Na2In2Te3Se (C2) by r2SCAN+rVV10 => DOS effective mass m$_d$* of the conduction band 0.23 m_e, conduction band effective density of states N$_c$ at 300 K 2.7e+18 cm⁻³, splitting between the lowest and second-lowest conduction bands 0.96 eV, effective mass of holes 0.66 m_e, hole DOS mass m$_{dh}$ 0.72 m_e, effective density of states at the valence band edge at 300 K 1.5e+19 cm⁻³
La2BiCuSe5 (Cmc21) by r2SCAN+rVV10 => DOS effective mass m$_d$* of the conduction band 0.66 m_e, conduction band effective density of states N$_c$ at 300 K 1.3e+19 cm⁻³, splitting between the lowest and second-lowest conduction bands 0.20 eV, effective mass of holes 1.0 m_e, hole DOS mass m$_{dh}$ 1.6 m_e, effective density of states at the valence band edge at 300 K 5.2e+19 cm⁻³
tetragonal Mg4PuN5 (magnesium plutonium nitride) (I4/m, tetragonal) by r2SCAN => DOS effective mass m$_d$* of the conduction band 7.5 m_e, conduction band effective density of states N$_c$ at 300 K 5.2e+20 cm⁻³, energy offset of the next same-spin conduction band 0.00 eV, effective mass of holes 2.3 m_e, hole DOS mass m$_{dh}$ 6.0 m_e, effective density of states at the valence band edge at 300 K 3.7e+20 cm⁻³
C17H16ClNO2 (P-1) by r2SCAN+rVV10 => DOS effective mass m$_d$* of the conduction band 4.2 m_e, conduction band effective density of states N$_c$ at 300 K 2.1e+20 cm⁻³, splitting between the lowest and second-lowest conduction bands 0.13 eV, effective mass of holes 38 m_e, hole DOS mass m$_{dh}$ 16 m_e, effective density of states at the valence band edge at 300 K 1.6e+21 cm⁻³
Rb$_3$LiCr$_2$O$_8$ (P$\bar{3}$m1) by r2SCAN => DOS effective mass m$_d$* of the conduction band 15 m_e, conduction band effective density of states N$_c$ at 300 K 1.4e+21 cm⁻³, splitting between the lowest and second-lowest conduction bands 0.00 eV, effective mass of holes 6.2 m_e, hole DOS mass m$_{dh}$ 17 m_e, effective density of states at the valence band edge at 300 K 1.8e+21 cm⁻³
K3LuCl6 (R-3) by r2SCAN+rVV10 => DOS effective mass m$_d$* of the conduction band 0.52 m_e, conduction band effective density of states N$_c$ at 300 K 9.4e+18 cm⁻³, splitting between the lowest and second-lowest conduction bands 0.41 eV, effective mass of holes 5.1 m_e, hole DOS mass m$_{dh}$ 4.3 m_e, effective density of states at the valence band edge at 300 K 2.2e+20 cm⁻³
W$_3$MoTe$_4$Se$_4$ (P3m1) by r2SCAN+rVV10 => DOS effective mass m$_d$* of the conduction band 1.5 m_e, conduction band effective density of states N$_c$ at 300 K 4.4e+19 cm⁻³, splitting between the lowest and second-lowest conduction bands 0.00 eV, effective mass of holes 0.90 m_e, hole DOS mass m$_{dh}$ 1.4 m_e, effective density of states at the valence band edge at 300 K 4.3e+19 cm⁻³
Cs2Hg2UTe4 (P2/m) by r2SCAN+rVV10 => DOS effective mass m$_d$* of the conduction band 4.0 m_e, conduction band effective density of states N$_c$ at 300 K 2e+20 cm⁻³, energy offset of the next same-spin conduction band 0.20 eV, separation between the spin-up and spin-down conduction band minima 0.54 eV, effective mass of holes 1.4 m_e, hole DOS mass m$_{dh}$ 2.6 m_e
Rb$_2$Th$_2$S$_5$ (Cmce) by r2SCAN+rVV10 => DOS effective mass m$_d$* of the conduction band 1.2 m_e, conduction band effective density of states N$_c$ at 300 K 3.2e+19 cm⁻³, splitting between the lowest and second-lowest conduction bands 1.12 eV, effective mass of holes 1.1 m_e, hole DOS mass m$_{dh}$ 3.4 m_e, effective density of states at the valence band edge at 300 K 1.6e+20 cm⁻³
C$_{16}$H$_{15}$FN$_2$O$_4$ (P$\bar{1}$) by r2SCAN+rVV10 => DOS effective mass m$_d$* of the conduction band 14 m_e, conduction band effective density of states N$_c$ at 300 K 1.3e+21 cm⁻³, splitting between the lowest and second-lowest conduction bands 0.06 eV, effective mass of holes 35 m_e, hole DOS mass m$_{dh}$ 13 m_e, effective density of states at the valence band edge at 300 K 1.2e+21 cm⁻³
FeIn$_2$Se$_4$ (I$\bar{4}$2m) by r2SCAN+rVV10 => DOS effective mass m$_d$* of the conduction band 0.26 m_e, conduction band effective density of states N$_c$ at 300 K 3.3e+18 cm⁻³, energy offset of the next same-spin conduction band 0.74 eV, effective mass of holes 4.9 m_e, hole DOS mass m$_{dh}$ 7.2 m_e, effective density of states at the valence band edge at 300 K 4.9e+20 cm⁻³
Y(SeO$_3$)Br (Pnma) by r2SCAN => DOS effective mass m$_d$* of the conduction band 13 m_e, conduction band effective density of states N$_c$ at 300 K 1.2e+21 cm⁻³, splitting between the lowest and second-lowest conduction bands 0.00 eV, effective mass of holes 5.1 m_e, hole DOS mass m$_{dh}$ 10 m_e, effective density of states at the valence band edge at 300 K 8.2e+20 cm⁻³
Rb$_2$NaFeO$_4$ (C2) by r2SCAN+U => DOS effective mass m$_d$* of the conduction band 9.8 m_e, conduction band effective density of states N$_c$ at 300 K 7.7e+20 cm⁻³, energy offset of the next same-spin conduction band 0.35 eV, effective mass of holes 5.2 m_e, hole DOS mass m$_{dh}$ 7.7 m_e, effective density of states at the valence band edge at 300 K 5.3e+20 cm⁻³
C$_{12}$H$_8$Br$_2$N$_4$Ni (Fdd2) by r2SCAN+rVV10 => DOS effective mass m$_d$* of the conduction band 6.8 m_e, conduction band effective density of states N$_c$ at 300 K 4.5e+20 cm⁻³, energy offset of the next same-spin conduction band 0.00 eV, separation between the spin-up and spin-down conduction band minima 0.07 eV, effective mass of holes 1.2 m_e, hole DOS mass m$_{dh}$ 2.6 m_e
Tl$_4$ScCl$_7$ (C2/m) by r2SCAN+rVV10 => DOS effective mass m$_d$* of the conduction band 7.2 m_e, conduction band effective density of states N$_c$ at 300 K 4.9e+20 cm⁻³, splitting between the lowest and second-lowest conduction bands 0.01 eV, effective mass of holes 1.7 m_e, hole DOS mass m$_{dh}$ 3.1 m_e, effective density of states at the valence band edge at 300 K 1.4e+20 cm⁻³
C$_4$H$_4$ClN$_3$ (P2$_1$/c) by r2SCAN+rVV10 => DOS effective mass m$_d$* of the conduction band 5.0 m_e, conduction band effective density of states N$_c$ at 300 K 2.8e+20 cm⁻³, splitting between the lowest and second-lowest conduction bands 0.04 eV, effective mass of holes 12 m_e, hole DOS mass m$_{dh}$ 14 m_e, effective density of states at the valence band edge at 300 K 1.3e+21 cm⁻³
beta-Fe$_2$Mo$_3$O$_{12}$ by r2SCAN+U => DOS effective mass m$_d$* of the conduction band 14 m_e, conduction band effective density of states N$_c$ at 300 K 1.3e+21 cm⁻³, energy offset of the next same-spin conduction band 0.00 eV, effective mass of holes 28 m_e, hole DOS mass m$_{dh}$ 17 m_e, effective density of states at the valence band edge at 300 K 1.7e+21 cm⁻³
Y$_2$GeMoO$_8$ (I$\bar{4}$) by r2SCAN => DOS effective mass m$_d$* of the conduction band 6.4 m_e, conduction band effective density of states N$_c$ at 300 K 4.1e+20 cm⁻³, splitting between the lowest and second-lowest conduction bands 0.60 eV, effective mass of holes 5.4 m_e, hole DOS mass m$_{dh}$ 15 m_e, effective density of states at the valence band edge at 300 K 1.5e+21 cm⁻³
BiP3O9 (C2221) by r2SCAN => DOS effective mass m$_d$* of the conduction band 5.7 m_e, conduction band effective density of states N$_c$ at 300 K 3.4e+20 cm⁻³, splitting between the lowest and second-lowest conduction bands 0.00 eV, effective mass of holes 9.0 m_e, hole DOS mass m$_{dh}$ 19 m_e, effective density of states at the valence band edge at 300 K 2.1e+21 cm⁻³
Li3VO4·8H2O (Pc) by r2SCAN+rVV10 => DOS effective mass m$_d$* of the conduction band 11 m_e, conduction band effective density of states N$_c$ at 300 K 9.4e+20 cm⁻³, splitting between the lowest and second-lowest conduction bands 0.00 eV, effective mass of holes 16 m_e, hole DOS mass m$_{dh}$ 10 m_e, effective density of states at the valence band edge at 300 K 8.5e+20 cm⁻³
rhombohedral Cs4Ho3ErSe8 (cesium holmium erbium selenide) (R-3m, rhombohedral) by r2SCAN+rVV10 => DOS effective mass m$_d$* of the conduction band 1.1 m_e, conduction band effective density of states N$_c$ at 300 K 3e+19 cm⁻³, splitting between the lowest and second-lowest conduction bands 0.00 eV, effective mass of holes 0.71 m_e, hole DOS mass m$_{dh}$ 1.5 m_e, effective density of states at the valence band edge at 300 K 4.6e+19 cm⁻³
Li$_2$AlF$_5$ (Cmcm) by r2SCAN => DOS effective mass m$_d$* of the conduction band 0.68 m_e, conduction band effective density of states N$_c$ at 300 K 1.4e+19 cm⁻³, splitting between the lowest and second-lowest conduction bands 1.11 eV, effective mass of holes 6.4 m_e, hole DOS mass m$_{dh}$ 8.0 m_e, effective density of states at the valence band edge at 300 K 5.7e+20 cm⁻³
LaInSe2 (Amm2) by r2SCAN+rVV10 => DOS effective mass m$_d$* of the conduction band 1.2 m_e, conduction band effective density of states N$_c$ at 300 K 3.5e+19 cm⁻³, splitting between the lowest and second-lowest conduction bands 1.12 eV, effective mass of holes 0.37 m_e, hole DOS mass m$_{dh}$ 0.45 m_e, effective density of states at the valence band edge at 300 K 7.5e+18 cm⁻³
Cu$_2$NpSb$_2$O$_4$Se$_2$ (C2/m) by r2SCAN => DOS effective mass m$_d$* of the conduction band 3.8 m_e, conduction band effective density of states N$_c$ at 300 K 1.9e+20 cm⁻³, energy offset of the next same-spin conduction band 0.01 eV, separation between the spin-up and spin-down conduction band minima 0.68 eV, effective mass of holes 1.6 m_e, hole DOS mass m$_{dh}$ 3.1 m_e